Calculated properties

crystal & symmetry & functional & remark & formation energy referenced to the P3m1 phases of AlBN2 and ScBN2 [meV/atom] \\
\hline
ScAl2B3N6 & P31m & HSE06 & doubtful: it includes the strain energy of another functional's geometry & 8.498 \\